First-principles data

- amorphous HfO₂ surface with an OH density of 6.7 nm⁻², tetraisopropoxohafnium adsorbed on a full inhibitor layer of (dimethylamino)trimethylsilane (bound by SiMe3(NMe2) + H* → SiC3H9* + C2H7N; 2.5 per nm²), less one molecule per cell,, surface cell area 1.19 nm²: transition-state theory on optB88-vdW//r2SCAN+rVV10 (remark: not checked against measurements; one patch of a glass that a learned potential made; with estimated vibrations) Arrhenius E_des for intact molecular desorption at 250 °C 1.48 eV, log10 of the molecular desorption rate constant in s⁻¹ at 150 °C 2.2, log10 of the molecular desorption rate constant in s⁻¹ at 250 °C 5.6, log10 of the molecular desorption rate constant in s⁻¹ at 350 °C 7.9